Calculated properties

[SCAN0] Sn₂As₂Te₅ (P-3m1) (remark: doubtful): theoretical largest energy gap near the Fermi level = 0.793 eV, theoretical highest occupied to lowest unoccupied eigenvalue gap = 0.793 eV
[DFT (LDA)] NaLiBa₂H₆ (P4/mmm), neutral Ba-on-Li antisite defect, 40-atom cell: theoretical largest energy gap near the Fermi level = 1.707 eV, theoretical highest occupied to lowest unoccupied eigenvalue gap = 0.000 eV
[HSE12] perovskite CuSeO3 (Pnma), Te substituting for Se, 25% Te (remark: doubtful): theoretical largest energy gap near the Fermi level = 3.745 eV [measured: undoped CuSeO3 (phase not stated): band gap = 3.9 eV]
[B3PW91] Ag₂BC₁₁F₁₀ (Cm), far pair: theoretical largest energy gap near the Fermi level = 2.043 eV, theoretical highest occupied to lowest unoccupied eigenvalue gap = 1.369 eV, total spin moment per cell = 2 Bohr magnetons, maximum local spin moment = 0.192 Bohr magnetons